r2SCAN+rVV10 gives a free-standing (100) slab of polar orthorhombic (Pca21) HfO2 with 6 cation layers (polar c axis, 1×2 surface cell (51 Å²), unpassivated, 2 La_Hf + 1 V_O per cell, La in the surface cation layer) (remark: not checked against measurements; the doped film is only metastable) a mean change on doping in the bond vectors of cation layer 1, counted from the face near the dopants of 0.96 angstrom, a mean change on doping in the bond vectors of cation layer 2, counted from the face near the dopants of 0.41 angstrom, a mean change on doping in the bond vectors of cation layer 3, counted from the face near the dopants of 0.17 angstrom, a mean change on doping in the bond vectors of cation layer 4, counted from the face near the dopants of 0.07 angstrom, a mean change on doping in the bond vectors of cation layer 5, counted from the face near the dopants of 0.05 angstrom and a mean change on doping in the bond vectors of cation layer 6, counted from the face near the dopants of 0.03 angstrom. PBEsol ΔSCF on r2SCAN+rVV10 geometries gives an O atom (bonded to C, and to Al of the surface) of intact adsorbed acetylacetone (enol) on hydroxylated α-Al2O3(1-102) surface with 4.1 terminal and 4.1 bridging OH groups per nm² (0.82 nm⁻² coverage) (remark: not checked against measurements; at best metastable, as a reacted form is lower) a ΔBE(O 1s) relative to gas-phase acacH (O bonded to C) of -0.08 eV. r²SCAN predicts that Au migration by the vacancy mechanism in W (Im-3m) (path: the lowest for long-range travel, on W's site, paired with a vacancy of W) (remark: the same calculation in PBEsol missed its lab check) has a lowest principal component of the activation elastic dipole tensor, transition state minus the orientation average of the ground state (positive if the crystal expands) of -3.1 eV, an intermediate principal value of the saddle-point elastic dipole tensor relative to the orientation-averaged ground state (positive = expansive) of 2.9 eV and a maximum eigenvalue of the elastic dipole difference P_saddle − ⟨Pgs⟩, with ⟨ ⟩ the average over orientations (positive = expansive) of 6.8 eV. HSE06 predicts that P on N's site in free-standing monolayer ZrNCl (β) (remark: such values missed their lab check) has a (2+/0) defect level above the top of the valence band of 1.37 eV, a (2+/0) defect level below the bottom of the conduction band of 1.52 eV and an ε(+2/0) vs. vacuum of -6.06 eV. transition-state theory on r2SCAN+rVV10 gives the ligand transfer O* + GeF4 → O-GeF3* + F*, which hands F to a top Hf atom (originally bonded to 6 O) on pristine monoclinic HfO2(-111) (surface unit cell of 1.31 nm²) (remark: not checked against measurements; a higher saddle may lie on the way; the saddle covers only a later part of the step) a log10 of the rate constant (s⁻¹) from the adsorbed state at 150 °C of 12.0. TASK gives an N vacancy with added Cl near the interface of Al2O3 on Al0.25Ga0.75N(0001) (1.5 Å into the Al0.25Ga0.75N from interface 1, the Ga face, (0001), of Al0.25Ga0.75N against Al2O3) (remark: one site in one model; shallow levels aren't counted) a charge state with minimum formation energy at the Al0.25Ga0.75N VBM of 2 e and an equilibrium charge state with EF at the conduction band edge of Al0.25Ga0.75N of 0.00 e. r²SCAN predicts that an O atom (of a hydroxyl; neighbours Ga at 2.08 Å (which has 5 O), In at 2.18 Å (5 O), In at 2.38 Å (6 O); H at 0.989 Å; 0.99 Å from the defect) at interstitial H (charge +1; as a hydroxyl; nearest metals Ga at 2.4 Å, Zn at 2.5 Å, In at 2.6 Å, In at 2.8 Å and Zn at 3.4 Å) in amorphous In-Ga-Zn-O (In:Ga:Zn = 1:4:1) (remark: not checked against measurements; a learned potential made the glass; without the cell's charged background, about 0.2 eV higher per unit of positive charge; with the core hole its sign may differ) has an O 1s binding energy shift in the initial-state approximation, relative to the O mean in the pristine film of 1.22 eV and an O 1s BE shift (initial state only, same atom, defective minus pristine) of 1.77 eV. optB88-vdW//rev-vdW-DF2 predicts that CHOH adsorbed on the (111) face of iridium with an existing adlayer of 3.1 acac/nm² (1.61 nm² cell, acac: acetylacetonate) (remark: the same calculation in rev-vdW-DF2 missed its lab check on clean surfaces; the layer rearranges into a lower form than its reference; the layer has a lower arrangement that the search missed; the search may have missed a lower arrangement of the layer) has a formation energy E_f with respect to gaseous CH4, H2O and H2 of 1.83 eV. rev-vdW-DF2 predicts that Ru(CH3CH(CH2)CH3)Cl(CO)3_ads → Ru(CH3C(CH2)CH3)Cl(CO)3_ads + H_ads on Al/Ru-terminated RuAl(110) (remark: this method missed its lab check; a ligand is bound by another atom than usual) has a forward activation barrier from the adsorbed reactant of 1.17 eV. r2SCAN-D4//ωB97X-D3(BJ) gives the gas-phase dissociation Hf(OMe)4(SMe2) → Hf(OMe)3(SMe2) + OCH3 (remark: not checked against measurements) a BDE at 0 K of 4.86 eV. HSE06 predicts that the vacancy-Zn pair (V_Al–Zn_Al) in AlAs (at the lowest point of the migration energy curve) (remark: the pair may not be bound; a rival form or path lies close; not checked against measurements) has a ΔV_rel (q = -4, EF = EV) of -6.2 Å3 and a defect relaxation volume in charge state -4 at EF = E_CBM of 7.5 Å3. CCSD(T)//ωB97X-D3(BJ) gives the homogeneous gas-phase protolytic reaction between SiI3CH3 and HI producing SiI4 and CH4 (remark: the same calculation in ωB97M-V missed its lab check on activation energies; its basis overbinds saddles with such heavy atoms, so the barrier is probably too low) a ΔH‡(298 K) relative to separated reactants on the singlet surface of 218.5 kJ mol⁻¹.